DFT results

In₂GeS₄ in Pnma | HSE06 hybrid DFT | calculated band gap: 1.29 eV
CaMgVF6 in P-31c | HSE06 hybrid DFT | calculated band gap: 3.87 eV
Rb2NpO4(O2) in Immm | HSE06 hybrid DFT | calculated band gap: 2.59 eV
FeBa₂TeO₆ in C2/m | HSE06 hybrid DFT | calculated band gap: 2.45 eV
K3Pm2BiSe6 in C2/m | HSE06 hybrid DFT (remark: 4f levels left out) | calculated band gap: 3.15 eV
Rb2Ni2CoS4 in Fmmm | HSE06 hybrid DFT | calculated band gap: 2.19 eV
Y2Rh in C2/m | r2SCAN meta-GGA | calculated band gap: 0.00 eV
Mn₃Na₆Cl₁₄ in P3 | HSE06 hybrid DFT | calculated band gap: 1.80 eV
C6H3ONCl4 in P-1 | HSE06 hybrid DFT | calculated band gap: 3.15 eV
VCsS₂ in C2/c | HSE06 hybrid DFT | calculated band gap: 1.59 eV
CaKHF₂ in P4/mmm | HSE06 hybrid DFT | calculated band gap: 5.66 eV
Ga₂NiLa in R3̄m | r2SCAN meta-GGA | calculated band gap: 0.00 eV